Computed values

| crystal | symmetry | case | theory | C–Zn interatomic distance (4 closest Zn neighbours) [Å] | stretching force constant between carbon and each of its 4 nearest zinc atoms [eV/Å²] |
|---|---|---|---|---|---|
| zincblende ZnSe | F4̄3m, no. 216 | C on the Se site, charge -2 | DFT-HSE06 | 1.96 | 9.5 |